BiMg2VO6 in Pnma, No. 62 by r2SCAN meta-GGA => formation energy -2.48 eV per atom
Li3V5O8 in C2/m, No. 12 by r2SCAN+U => magnetic moment 0.12 μB per atom
Sr2AgAu4Sb3 in P-4m2, No. 115 by r2SCAN+rVV10 => volume 24.4 Å³ per atom
TaMo3BeB3 in Amm2, No. 38 by r2SCAN meta-GGA => interband ε2 (3 eV) 15, interband ε2 (5 eV) 16